DFT results

HSE gives F on N's site next to In on Ga's site in wurtzite GaN in P63mc (charge +1, spin 1/2, about Cs symmetry, nucleus: Ga with 4 N at 1.93 to 1.99 Å, 5.23 Å from the atom with the most spin) (remark: this charge is never the stable one) a ⁶⁹Ga nuclear quadrupole coupling eQV_zz/h of 13.3 MHz, an electric field gradient asymmetry parameter of 0.52, a spin-up minus spin-down electron count in the atom's Voronoi cell of 0.004 electrons, a s-orbital spin population in the atom's PAW sphere of 0.001 electrons and a spin-up minus spin-down p occupation in the atom's PAW sphere of 0.002 electrons.
PBEsol on HSE06 geometries predicts that Ga-site Hg in monoclinic Ga2O3 (charge +1, spin 1, on the Ga site with 6 O at a mean 2.00 Å, about Cs symmetry, nucleus: Ga with 6 O at 1.92 to 2.08 Å, 3.14 Å from the atom with the most spin, mean of 2 alike) has a ⁶⁹Ga nuclear quadrupole coupling eQV_zz/h of 5.04 MHz and a spin-up minus spin-down electron count in the atom's Voronoi cell of -0.002 electrons.